DFT results

Q: What does PBEsol give for Mo substituting for Os in Os2B3 in P63/mmc (1 in 16) (remark: doubtful)?
A: The substitution energy is -0.90 eV.

Q: What does PBEsol give for a sheet of HgTeSe2?
A: The ionization potential is 5.50 eV.

Q: What does r2SCAN give for Zr substituting for Ag in Ag2CO3 in P21/m (1 in 12)?
A: The substitution energy is -3.16 eV.

Q: What does rVV10 give for Lu substituting for Sb (site 1 of 3) in hexagonal Sb2Te in P-3m1 (1 in 24)?
A: The substitution energy is -0.90 eV.

Task: estimate the PET-OMat-S (machine-learned potential) result for orthorhombic TiPt$_{3}$NiSi$_{3}$ in Cmm2, no. 35.
Answer: highest zone-centre vibration of the computed cell 330.0 cm⁻¹

Q: What does HSE06 give for S-site P (next to 4 Zn) in rhombohedral Zn$_{2}$HgS$_{2}$Se in R3m, no. 160 (1 in 8)?
A: The calculated gap between filled and empty levels is 0.000 eV.

Q: What does r2SCAN give for an orthorhombic FeLiO$_{3}$(100) slab in Pnna, no. 52 (4.8 Å film) (remark: not the ground state)?
A: The mean distance to the nearest neighbour is 1.757 Å, the distance between the film's outermost nuclei is 4.072 Å and the shortest distance between two atoms is 1.665 Å.

Task: estimate the r2SCAN result for tetragonal Sr$_{5}$O$_{4}$ in I4/m, no. 87 (remark: doubtful: the gap is so narrow that the bands may be crossed or inverted).
Answer: calculated band gap 0.09 eV

Task: estimate the PBEsol result for Zn-site Sc in sanmartinite (zinc tungstate) (1 in 4) (remark: doubtful: the moment doesn't fit the electron count, so bands are partly filled on this k-mesh).
Answer: net spin moment of the cell 0.771 μB and largest spin moment on one atom 0.108 μB

Task: estimate the r2SCAN result for a neutral Al vacancy (site 2 of 2) in BiFeAl2O6 in R3 (40-atom cell) (remark: not the ground state).
Answer: mean outward shift of the defect site's first shell of neighbours 0.189 Å and largest shift of a host atom 0.579 Å

Task: estimate the r2SCAN result for a monoclinic BaI$_{2}$O$_{6}$(110) slab in C2/c, no. 15 (12.3 Å film).
Answer: surface energy 0.32 J/m²

Q: What does r²SCAN+rVV10 give for rhombohedral NbCaO$_{3}$ in R3c, no. 161?
A: The density of states within about 0.4 eV of the Fermi level is 0.329 states/eV per atom.